Simulation summary

Formula	Case	Theory	Remark	Result
3C-SiC(001) 2×1 covered by H	neutral Sn atom on Si's site, cell cross-section 1.52 nm² parallel to the surface	rev-vdW-DF2//r2SCAN+rVV10	r2SCAN+rVV10 missed its lab check	segregation energy from the ninth atomic layer to the top atomic layer (negative if favourable) -1.42 eV; segregation energy from the ninth atomic layer to the third atomic layer (between the dimer rows) (negative if favourable) -0.18 eV; segregation energy from the ninth atomic layer to the third atomic layer (under a dimer row) (negative if favourable) -0.03 eV
clean silicon (001) 2×1 surface under an equibiaxial in-plane strain of −1.5%	neutral Al atom on Si's site, cell cross-section 2.29 nm² parallel to the surface	HSE06-D3(BJ)//r2SCAN+rVV10	r2SCAN+rVV10 missed its lab check; its electronic state is in doubt; may include the trapping of the dopant's carrier	segregation energy from the ninth atomic layer to the top atomic layer (negative if favourable) -1.43 eV; segregation energy from the ninth atomic layer to the third atomic layer (between the dimer rows) (negative if favourable) -0.61 eV; segregation energy from the ninth atomic layer to the fourth atomic layer (between the dimer rows) (negative if favourable) -0.25 eV; segregation energy from the ninth atomic layer to the sixth atomic layer (negative if favourable) -0.06 eV